Crystal; Space group; System; Theory; Mean atomic volume [A^3/atom]
In4Al2AsSb5; P3m1, #156; -1% equibiaxial strain in (0001); HSE06 hybrid DFT; 31.5